tetragonal Sc4ZrN4 (I4/m, no. 87) was studied in anisotropic Eliashberg theory in PBEsol, where its superconducting critical temperature Tc (anisotropic Migdal–Eliashberg) equals 0.0 K.

Within HSE06, In4Sb2S9 (P-3c1) is found to have a calculated band gap of 1.46 eV.

tetragonal Cu2BeGeTe4 (I-4, no. 82) (temperature: 300, mass of: Cu, mass: 200.0) was studied in Boltzmann equation in r2SCAN+rVV10, with Cu's mass set to 200, where its relative coherence contribution to the lattice thermal conductivity at 300 K (BTE, r2SCAN, one element's mass changed) equals 0.86 %, its r2SCAN BTE 4ph share of heat-carrying phonon scattering at T = 300 K with mass substitution on one element equals 10.1 %, its mean free path Λ50 at which the normalized cumulative κ_lat reaches 0.5 (r²SCAN BTE, one element's mass modified, T = 300 K) equals 352.6 nm, its r2SCAN phonon thermal conductivity in the a direction at 300 K from Boltzmann transport theory with one element's mass artificially altered equals 5.08 W/mK, its κl,b (300 K, BTE, r2SCAN, mass substitution on one element) equals 5.08 W/mK and its lattice thermal conductivity along the c axis at 300 K (BTE, r2SCAN, one element's mass modified) equals 4.99 W/mK.

Within r2SCAN, trigonal Y5N4 (P-3m1, no. 164) (remark: the magnetic order is undecided) is found to have a net magnetization of 0.07 μB/atom.

monoclinic La2Ti2O7 (P21, no. 4) was studied in r2SCAN, where its r2SCAN-BTE phonon thermal conductivity at 300 K, maximised over all directions equals 2.38 W/mK.

The (130) facet of monoclinic Na3Cu2FeO6 (C2/m, no. 12) was studied in r2SCAN+U, where its specific surface energy equals 0.98 J m⁻².

Within perturbation theory (r2SCAN), orthorhombic Sr3GeBr2 (Immm, no. 71) is found to have a high-frequency dielectric constant used as input to AMSET of 8.3.

Within r2SCAN+D4, monoclinic GeSiSe3 (C2/m, no. 12) is found to have an E_f of -0.34 eV atom⁻¹.

Within Boltzmann equation in the hybrid HSE06, HgCd4S5 (R3m) (temperature: 300) is found to have an average κL at 300 K (HSE06, BTE) of 4.26 W/mK, a HSE06-BTE phonon thermal conductivity at 300 K, minimised over all directions of 2.59 W/mK, a max-to-min anisotropy ratio of the phonon thermal conductivity at 300 K from HSE06 BTE calculations of 1.97, a mean frequency-normalised phonon linewidth at 300 K from HSE06 Boltzmann transport of 1.75 % and a relative weight of the Wigner coherence term in κ_lat at 300 K (BTE with the HSE06 hybrid functional) of 2.80 %.

Within a search for other structures (HSE06, from learned potentials' guesses), monoclinic Na3Zn2SbO6 (C2/m, no. 12) is found to have an energy of the lowest competing structure found in a search relative to this crystal of 16 meV per atom.

Within r2SCAN+U, monoclinic Ni4O(PO4)2 (P21/c, no. 14) is found to have a volume of 10.4 Å3/atom.

La2S3 (Pnma) was studied in r2SCAN, where its net magnetization equals 0.00 μB/atom.